At the HSE06 hybrid DFT level, a neutral Si-site vacancy in Lu5Si3 (P63/mcm, #193) (32 atoms per supercell) shows a density of states within about 0.4 eV of the Fermi energy of 0.448 states/eV per atom.